Calculated properties

LAK on r2SCAN geometries run on InGaZnO₄ in a low-density amorphous state at 4.75 g/cm³, O atom (neighbours Zn at 1.85 Å (which has 3 O), In at 2.06 Å (5 O), In at 2.15 Å (5 O); 3.59 Å from the defect) at an O vacancy holding one H (charge 0; as H on metal; the missing O was bonded to 2 In and 1 Zn; nearest metals In at 1.6 Å, Zn at 2.4 Å, In at 2.4 Å, Ga at 3.0 Å and In at 3.7 Å) (remark: not checked against measurements; a learned potential made the glass; it may ionize in a larger cell; this form is never the stable one in HSE06) finished: isotropic ¹⁷O hyperfine coupling = -64.0 MHz, principal ¹⁷O hyperfine value (smallest in size) = -52.5 MHz, principal ¹⁷O hyperfine value (middle in size) = -52.9 MHz, principal ¹⁷O hyperfine value (largest in size) = -86.5 MHz
r2SCAN run on amorphous indium zinc oxide with an atomic In:Zn ratio of 5:1, O atom (neighbours In at 2.06 Å (which has 4 O), In at 2.12 Å (5 O), In at 2.15 Å (6 O); 2.56 Å from the defect) at an O vacancy with one H 2.3 Å away (charge 0; as H on metal; the missing O was bonded to 3 In; the metals nearest to the vacant site are In at 1.9 Å, In at 2.1 Å, In at 2.2 Å, In at 2.9 Å and In at 3.3 Å) (remark: not checked against measurements; a learned potential made the glass; it may ionize in a larger cell; this form is never the stable one in HSE06) finished: isotropic ¹⁷O hyperfine coupling = -66.0 MHz, principal ¹⁷O hyperfine value (smallest in size) = -51.0 MHz, principal ¹⁷O hyperfine value (middle in size) = -51.0 MHz, principal ¹⁷O hyperfine value (largest in size) = -98.0 MHz
LAK on r2SCAN geometries run on amorphous In-Ga-Zn oxide (In:Ga:Zn = 1:1:4), O atom (neighbours Ga at 1.83 Å (which has 4 O), Zn at 1.99 Å (4 O), In at 2.08 Å (3 O); 3.24 Å from the defect) at an O vacancy holding one H (charge 0; as H on metal; the missing O was bonded to 1 Ga and 2 Zn; nearest metals Ga at 1.9 Å, Zn at 2.0 Å, Zn at 2.3 Å, In at 2.8 Å and Zn at 3.5 Å) (remark: not checked against measurements; a learned potential made the glass; it may ionize in a larger cell; this form is never the stable one in HSE06) finished: isotropic ¹⁷O hyperfine coupling = -71.1 MHz, principal ¹⁷O hyperfine value (smallest in size) = -59.3 MHz, principal ¹⁷O hyperfine value (middle in size) = -59.7 MHz, principal ¹⁷O hyperfine value (largest in size) = -94.3 MHz
LAK on r2SCAN geometries run on non-crystalline In–Ga–Zn oxide with [In]:[Ga]:[Zn] = 10:1:1, O atom (neighbours In at 2.05 Å (which has 3 O), In at 2.08 Å (5 O), In at 2.12 Å (5 O); 2.66 Å from the defect) at an O vacancy holding one H (charge 0; as H on metal; the missing O was bonded to 3 In and 1 Ga; nearest metals Ga at 1.8 Å, In at 2.3 Å, In at 2.5 Å, In at 2.8 Å and In at 3.5 Å) (remark: not checked against measurements; a learned potential made the glass; it may ionize in a larger cell; this form is never the stable one in HSE06) finished: isotropic ¹⁷O hyperfine coupling = -63.2 MHz, principal ¹⁷O hyperfine value (smallest in size) = -49.7 MHz, principal ¹⁷O hyperfine value (middle in size) = -50.1 MHz, principal ¹⁷O hyperfine value (largest in size) = -89.8 MHz
r2SCAN run on amorphous gallium zinc oxide with an atomic Ga:Zn ratio of 5:1, O atom (neighbours Ga at 1.89 Å (which has 4 O), Ga at 1.94 Å (4 O), Zn at 2.01 Å (4 O); 2.6 Å from the defect) at an O vacancy with one H 2.3 Å away (charge 0; as H on metal; the missing O was bonded to 3 Ga; the metals nearest to the vacant site are Ga at 1.6 Å, Ga at 1.7 Å, Ga at 1.9 Å, Zn at 3.2 Å and Ga at 3.3 Å) (remark: not checked against measurements; a learned potential made the glass; this form is never the stable one in HSE06) finished: isotropic ¹⁷O hyperfine coupling = -195 MHz, principal ¹⁷O hyperfine value (smallest in size) = -177 MHz, principal ¹⁷O hyperfine value (middle in size) = -178 MHz, principal ¹⁷O hyperfine value (largest in size) = -228 MHz
HSE06 on r2SCAN geometries run on amorphous gallium zinc oxide with an atomic Ga:Zn ratio of 1:5, O atom (neighbours Zn at 1.90 Å (which has 4 O), Zn at 1.96 Å (3 O), Zn at 2.01 Å (4 O); 1.62 Å from the defect) at an O vacancy holding one H (charge 0; as H on metal; the missing O was bonded to 2 Ga and 1 Zn; nearest metals Ga at 1.9 Å, Ga at 2.1 Å, Zn at 2.5 Å, Zn at 2.8 Å and Zn at 2.8 Å) (remark: not checked against measurements; a learned potential made the glass; it may ionize in a larger cell; this form is never the stable one in HSE06) finished: isotropic ¹⁷O hyperfine coupling = -42.0 MHz, principal ¹⁷O hyperfine value (smallest in size) = -27.4 MHz, principal ¹⁷O hyperfine value (middle in size) = -27.9 MHz, principal ¹⁷O hyperfine value (largest in size) = -70.8 MHz
r2SCAN run on amorphous gallium zinc oxide with an atomic Ga:Zn ratio of 2:1, O atom (neighbours Ga at 1.81 Å (which has 4 O), Ga at 1.85 Å (3 O), Zn at 1.99 Å (4 O); 3.6 Å from the defect) at an O vacancy holding one H (charge 0; as H on metal; the missing O was bonded to 2 Ga and 1 Zn; nearest metals Ga at 1.7 Å, Ga at 1.9 Å, Zn at 2.0 Å, Zn at 3.1 Å and Ga at 3.3 Å) (remark: not checked against measurements; a learned potential made the glass; it may ionize in a larger cell; this form is never the stable one in HSE06) finished: isotropic ¹⁷O hyperfine coupling = -105 MHz, principal ¹⁷O hyperfine value (smallest in size) = -97.0 MHz, principal ¹⁷O hyperfine value (middle in size) = -97.0 MHz, principal ¹⁷O hyperfine value (largest in size) = -120 MHz